According to r²SCAN+rVV10, K2ZnO2 (Ibam) has a formation energy per atom of -1.53 eV/atom.
According to r²SCAN, the Cd$_2$MgSe$_3$ (100) surface (Cmc2$_1$) has a valence band maximum below the vacuum level of 6.35 eV.
According to r²SCAN+rVV10, the (001) surface of NaYS4 (P4/nbm) (remark: may be polar) has a specific surface energy of 1.03 J/m^2.
According to r²SCAN, the (010) surface of Fe5Ga2Si (C2/m) has a WF of 4.43 eV.
According to r²SCAN, the AlPt$_3$Fe$_2$ (132) surface (Cmmm) has a WF of 4.92 eV.
According to the study of a molecule's splitting in DFT (r²SCAN, on a path from the gas that only a learned potential relaxed), Tb4PdZn3 (104) (P4/mmm) (remark: on (104)) has a r²SCAN barrier height E$_b$ for dissociative chemisorption of gaseous H$_2$S of 0.00 eV.
At the r²SCAN level, Na$_4$AlTiSi$_2$O$_{12}$P (Cc) shows a net magnetization of 0.00 μB per atom.
At the PBEsol level, Pd$_4$Ca$_2$As$_3$ (I-4m2) shows a formation energy per atom of -0.80 eV/atom.